Simulation summary

[rev-vdW-DF2] Ni_Cu in the outermost atomic layer of Cu(100) (remark: this method missed its lab check on pure metals; run without spin, though it may be magnetic): substitutional formation energy referenced to ferromagnetic solid Ni and to solid Cu = 0.36 eV, energy of segregation from the corresponding site 5.4 Å deep to this site (negative if favorable) = 0.39 eV